According to r²SCAN shifted to the HSE06 gap, PtInF6 (P-1) has a n(0) of 1.67, an optical dielectric constant of 2.80, an index of refraction n for 589 nm light of 1.71, a long-wavelength refractive-index anisotropy of 0.056, a birefringence at 589 nm of 0.076 and an Abbe's number of 22.